At the HSE06 level, a Ga-site vacancy in GaN (charge -2, spin 1/2, about Cs symmetry, nucleus: Ga with 4 N at 1.85 to 1.98 Å, 3.86 Å from the atom with the most spin, mean of 2 alike) (remark: the isotropic part lacks core polarization) shows a smallest-magnitude principal value of the ⁶⁹Ga hyperfine tensor of -3.87 MHz, a ⁶⁹Ga principal hyperfine coupling constant (second largest in magnitude) of -4.72 MHz and a largest-magnitude principal value of the ⁶⁹Ga hyperfine tensor of -4.75 MHz.